First-principles data

According to B3LYP-D4/C-PCM, the third transition state for Si–N bond breaking in silicon nitride wet etching by aqueous HF$_{2}$⁻ (cluster model Si(NH$_{2}$)(OH)$_{2}$-N(SiH$_{3}$)$_{2}$) (3 further explicit waters, etchant at 1 mol/L, associative path; at this point: H transfer) has a Si–N_LG distance (LG: leaving group) of 1.999 Å and an imaginary frequency (absolute value) of 782 1/cm.

At the ωB97X-D3(BJ) level, the reactant complex of the gas-phase reaction HN(CH3)2 + SiF(OSiH3)3 → HF + Si(OSiH3)3(N(CH3)2) (singlet; second reactant: a molecular model of a fluoride; surface modeled: silica) shows a Si-N bond distance (bond that forms during the reaction) of 2.07 Å and a silicon-nitrogen bond order from Mayer analysis for the bond that the reaction forms of 0.62.

According to B3LYP-D4/C-PCM, the third intermediate in the aqueous cleavage of the Si-N bond of Si(NHSiH3)(NH2)2-NHSiH3 (a cluster model of silicon nitride) by HF with H3O⁺ (3 further explicit waters, etchant at 1 mol/L, its parts already together, associative path; at this point: adduct) has a Si–N_LG distance (LG: leaving group) of 1.800 Å.

At the B3LYP-D4/C-PCM level, the fourth transition state in the aqueous cleavage of the Si-N bond of SiF3-N(SiH3)2 (a cluster model of silicon nitride) by F⁻ with NH4⁺ (3 further explicit waters, etchant at 1 mol/L, its parts already together, associative path; at this point: 2 H transfers) shows a Si–N_LG distance (LG: leaving group) of 2.039 Å and an imaginary frequency (absolute value) of 787 1/cm.

According to ωB97X-D3(BJ), the transition state of the gas-phase reaction Si(CH3)3(NHSi(CH3)3) + cyclo[OSiH2OSiH2] → Si(CH3)3(NHSiH2OSiH2OSi(CH3)3) (singlet path; second reactant: a molecular model of a siloxane ring of two Si; surface modeled: silica) has a forming Si–N bond length of 1.85 Å and a Mayer bond order of the developing silicon–nitrogen bond of 0.80.

According to B3LYP-D4/C-PCM, the first transition state in the aqueous cleavage of the Si-N bond of Si(NH2)3-NH2 (a cluster model of silicon nitride) by HF with HCl (3 further explicit waters, etchant at 1 mol/L, its parts already together, associative path; at this point: Si-F forms) has a Si–N_LG distance (LG: leaving group) of 1.697 Å, an imaginary frequency (absolute value) of 148 1/cm, a forming Si–F bond distance of 2.458 Å and an angle of the bond being formed to the leaving-group bond of 172 degrees.

According to B3LYP-D4/C-PCM, the fifth intermediate in the aqueous cleavage of the Si-N bond of Si(NH2)2(OH)-N(SiH3)2 (a cluster model of silicon nitride) by HF with H3O⁺ (3 further explicit waters, etchant at 1 mol/L, its parts already together, associative path; at this point: adduct) has a Si–N_LG distance (LG: leaving group) of 1.990 Å, a Si-F bond length (entering group) of 1.706 Å and an angle θ between the newly formed bond and the bond to the leaving group (LG) of 88 degrees.

According to ωB97X-D3(BJ), the transition state of the gas-phase reaction Si(CH3)3(N(CH3)2) + Si(NH2)4 → Si(CH3)3(NH2) + Si(NH2)3(N(CH3)2) (singlet path, step 1 of 2; second reactant: a molecular model of an amino group; surface modeled: silicon nitride) has a Si-N distance (shorter bond that the reaction breaks) of 1.80 Å, a Si-N Mayer bond order (shorter bond that the reaction breaks) of 1.02, a Si-N distance (longer bond that the reaction breaks) of 1.81 Å, a Si-N Mayer bond order (longer bond that the reaction breaks) of 0.84, an internuclear distance R(Si–N) for the shorter bond formed on going from reactants to products of 2.41 Å and a Mayer bond order (MBO) of the shorter Si–N bond made in the reaction of 0.28.

At the B3LYP-D4/C-PCM level, the second intermediate in the aqueous cleavage of the Si-N bond of Si(NH2)3-N(SiH3)2 (a cluster model of silicon nitride) by two HF (3 further explicit waters, etchant at 1 mol/L, its parts already together, associative path; at this point: adduct) shows a Si–N_LG distance (LG: leaving group) of 1.743 Å, a Si-F bond length (entering group) of 1.656 Å and an angle θ between the newly formed bond and the bond to the leaving group (LG) of 110 degrees.

According to ωB97X-D3(BJ), the TS for the gas-phase reaction of NH$_{3}$ with cyclo[OSiH$_{2}$OSiH$_{2}$] to give NH$_{2}$SiH$_{2}$OSiH$_{2}$OH (singlet path; second reactant: a molecular model of a siloxane ring of two Si; surface modeled: silica) has a forming Si–N bond length of 1.89 Å and a Mayer bond order of the developing silicon–nitrogen bond of 0.76.

According to B3LYP-D4/C-PCM, the second transition state in the aqueous cleavage of the Si-N bond of Si(NH2)2(OH)-NH2 (a cluster model of silicon nitride) by HF with H3O⁺ (3 further explicit waters, etchant at 1 mol/L, its parts already together, associative path; at this point: Si-N breaks) has a Si–N_LG distance (LG: leaving group) of 2.928 Å and an imaginary frequency (absolute value) of 125 1/cm.

According to B3LYP-D4/C-PCM, the second transition state in the aqueous cleavage of the Si-N bond of Si(OH)2-NH in the ring Si(OH)2NH(SiH2NH) (a cluster model of silicon nitride) by F⁻ (3 further explicit waters, etchant at 1 mol/L, associative path; at this point: Si-N breaks and 2 H transfers) has a Si–N_LG distance (LG: leaving group) of 1.977 Å and an imaginary frequency (absolute value) of 1011 1/cm.